Calculated properties

## gallium(III) arsenide, Mg_Ga–Se_As center, charge 0, atom: Se with 3 Ga at 2.52 to 2.53 Å and 1 Mg at 2.59 Å, part of the defect
r²SCAN ΔSCF results
remark: such values missed their lab check, which had only other elements; one k-point can split like atoms by about 0.3 eV
Se 3d binding energy minus that of selenium substituting for arsenic in charge state +1: -0.39 eV
initial-state term of ΔEB(Se 3d) (reference: Se on the As site, defect charge +1): -0.53 eV
final-state component of the Se 3d CLS (vs. Se_As with q = +1): 0.14 eV

## zinc-blende ZnSe (F-43m), Au on Zn's site, charge -1, atom: Se with 3 Zn at 2.41 Å and 1 Au at 2.58 Å, 2.6 Å from the defect
r²SCAN ΔSCF results
remark: such values missed their lab check, which had only other elements
Se 3d core-level shift relative to the perfect crystal: -0.68 eV
initial-state component of the selenium 3d XPS chemical shift, referenced to the defect-free host: -0.60 eV
final-state contribution to the Se 3d core-level shift relative to the perfect crystal: -0.08 eV

## elemental silicon, Pt_Si–Se_Si center, charge +2, atom: Se with 3 Si at 2.44 to 2.46 Å and 1 Pt at 2.52 Å, part of the defect
r²SCAN ΔSCF results
remark: such values missed their lab check, which had only other elements; one k-point can split like atoms by about 0.3 eV; less sure, as charge may have moved towards the hole
Se 3d binding energy minus that of selenium substituting for silicon in charge state 0: 0.96 eV
final-state component of the Se 3d CLS (vs. Se_Si with q = 0): 0.18 eV